Calculated properties

| Formula | Symmetry | System | Method | Remark | Result |
|---|---|---|---|---|---|
| ordered In<sub>0.5</sub>Ga<sub>0.5</sub>P<sub>0.5</sub>Sb<sub>0.5</sub> | I2<sub>1</sub>2<sub>1</sub>2<sub>1</sub> | Ga<sub>Sb</sub><sup>0</sup>, relative to the pure elements, supercell of 32 atoms | r²SCAN+rVV10 | - | E<sub>form</sub> 1.57 eV |
| TiV3 | Cmcm | (001) surface, 6.3 Å film | MEAM (force field) | - | surface energy 2.54 J/m² |
| SnRbCl<sub>3</sub> | Amm2 | (010) face, 7.6 Å thick film | PBEsol+D3 | doubtful: the cells may differ in a second way, such as a distortion that only some of them made, so their differences needn't come from the stated change | electron affinity χ 2.92 eV |
| Mg3HgZn4Te8 | P3m1 | In substituting for Zn (site 1 of 4), 1 in 12 | PET-OMat-S (machine-learned potential) | - | ΔE<sub>sub</sub> 0.64 eV |